16-formula-unit wurtzite CaO supercell with 1 Be_Ca (stress-free, space group P1) was studied in r2SCAN+rVV10 (remark: not checked against measurements; the wurtzite cell's phonons weren't tested), where its min(a, b, c) equals 3.841 angstrom, its middle lattice parameter equals 3.967 angstrom, its longest lattice parameter equals 4.746 angstrom, its volume per formula unit equals 31.76 Å^3 and its maximum atomic displacement from ideal positions equals 1.34 angstrom.